Computed values

1. diffusion of the interstitial O along the Σ3 (112)[1-10] symmetric tilt grain boundary in L12 Al3Sc: RPBE (remark: not checked against measurements) segregation energy from the same defect in bulk Al3Sc (negative if bound) -1.04 eV